DFT results

compound  symmetry  system  functional  remark  electron affinity [eV]
AgCuIn₂S₄(100) slab  I-42m, No. 121  11.3 Å thick film  PBEsol  -  5.40
CaAuSb(10-10) slab  P6₃mc, No. 186  8.1 Å thick film  HSE06  -  3.60
HfTeH2  R3m  (11-20) surface, 5.3 Å film  HSE06  -  3.83
BeCdSe₂(100) slab  Pmn2₁, No. 31  5.8 Å thick film  WC  -  3.70
Hf2Pt2S3Se5  Cm  sheet, 1 layer  MGGAC  doubtful  5.06
Hg₃STe₂(100) slab  I-4m2, No. 119  6.7 Å thick film  r²SCAN  -  4.50
Sr2Sb2Te  -  (101) film, about 12 Å thick (on the ordered crystal's own axes), with Bi for the outermost Sb  PBEsol  -  2.52
Al₃PAs₂(100) slab  I-4m2, No. 119  4.0 Å thick film  TASK  -  3.14
Sc₂MoO₆(001) slab  P4₂/mnm, No. 136  9.3 Å thick film  PBEsol  -  2.87
KAuC₂(110) slab  P4/mmm, No. 123  9.0 Å thick film  r²SCAN  -  2.87
RbZnP  P-6m2  (11-20) surface, 8.1 Å film  SG4  -  1.85
InGa3N2As2  R3m  (11-20) surface, 3.6 Å film  PBEsol  -  3.75